Crystal & System & Functional & Remark & Reaction barrier referenced to the separately adsorbed reactants [eV] \\
\hline
CH2CH2OH* + O* → CHCH2OH* + OH* on Ru(0001) & - & r2SCAN+rVV10//rev-vdW-DF2 & the same calculation in rev-vdW-DF2 missed its lab check & 1.50 \\
reaction Ir(MeCp)(cod)* + O* → Ir(MeCp)* + cyclo[CH(O)CH2CH2CHCHCH2CH2CH]* on Ir(111) & cod: 1,5-cyclooctadiene & optB88-vdW//rev-vdW-DF2 & the same calculation in rev-vdW-DF2 missed its lab check; the path may rise further; only an estimate, as no saddle converged & 1.79 \\
the reaction CHCHCHCHCHC* + O* → CCHCHCHCHC* + OH* on Rh(111) & - & RPBE//rev-vdW-DF2 & - & 1.38 \\
Al(CH3)3F* + MoO2F* → Al(CH3)2F* + MoO2(CH3)F* on Mo(110) & - & r2SCAN+rVV10//rev-vdW-DF2 & the same calculation in rev-vdW-DF2 missed its lab check; close to its periodic image, so may depend on the cell's size; only an estimate, as no saddle converged & 0.11 \\